Calculated properties

Calculations on TaVN in P3m1 with PBEsol yield an enthalpy of formation of -0.96 eV/atom.
With PBEsol, we obtain for Hf5Mn4Ga in P4/mmm an enthalpy of formation of -0.23 eV/atom.
Calculations on TiRh₂Sn in I4/mmm with r2SCAN+SOC (remark: doubtful: it includes the strain energy of another functional's geometry) yield an enthalpy of formation of -0.78 eV/atom.
Calculations on Sc₆NiPt₃Cu₆ in P6̄ with r2SCAN yield an enthalpy of formation of -0.58 eV/atom.
Calculations on HfSnGe₂O₈ in Imm2 with r2SCAN+D3(BJ) yield an enthalpy of formation of -2.29 eV/atom.
Calculations on Ta₅MoIr₆ in Pm with PBEsol yield an enthalpy of formation of -0.55 eV/atom.
Calculations on MgCu₅ in R32 with MACE-MPA-0 (machine-learned potential) yield an enthalpy of formation of -0.03 eV/atom.
With PBEsol, we obtain for FrLiPo in P4/nmm an enthalpy of formation of -0.89 eV/atom.